Simulation summary

Calculations on La2Pt4CuGe3 [P-4m2, No. 115] with r2SCAN meta-GGA yield a DOS(E_F) of 0.41 per eV per atom.